First-principles data

dissociative attachment process e + WCl5(C2H4) → Cl⁻ + WCl4(C2H4) in the gas phase; B2GP-PLYP-D3(BJ)//ωB97X-D3(BJ) (remark: not checked against measurements; a ground state's spin is unsure); Eth (thermochemical, 0 K): -0.98 eV
gas-phase dissociative electron attachment e⁻ + AlMe2Et → AlMe2 + C2H5⁻; r²SCAN-D4//ωB97X-D3(BJ) (remark: not checked against measurements); Eth (thermochemical, 0 K): 3.41 eV
gas-phase ion-pair formation e⁻ + VCp2 → VCp⁺ + Cp⁻ + e⁻; PBE0-D3(BJ)//ωB97X-D3(BJ) (remark: not checked against measurements); Eth (thermochemical, 0 K): 8.87 eV
the gas-phase dissociative electron attachment e⁻ + SnCl3(NEt2) → SnCl2(NEt2)⁻ + Cl; ωB97M-V//ωB97X-D3(BJ) (remark: not checked against measurements); Eth (thermochemical, 0 K): 0.27 eV
the gas-phase dissociative electron attachment e⁻ + Mg(OH)(OiPr) → Mg(OiPr) + OH⁻; ωB97M-V//ωB97X-D3(BJ) (remark: not checked against measurements); Eth (thermochemical, 0 K): 2.96 eV
EI fragmentation SnCl4(NH3) + e⁻ → [NH3]⁺ + SnCl4 + 2e⁻ (gas phase); PBE0-D3(BJ)//ωB97X-D3(BJ) (remark: not checked against measurements); Eth (thermochemical, 0 K): 10.64 eV
the gas-phase dissociative electron attachment e⁻ + ScI2 → ScI + I⁻; CCSD(T)//ωB97X-D3(BJ) (remark: not checked against measurements; a ground state's spin is unsure); Eth (thermochemical, 0 K): 0.70 eV
gas-phase dissociative electron attachment e⁻ + W(NtBu) → W + NtBu⁻; CCSD(T)//ωB97X-D3(BJ) (remark: not checked against measurements; some of this molecule's thresholds have a large triples correction; a ground state's spin is unsure); Eth (thermochemical, 0 K): 5.25 eV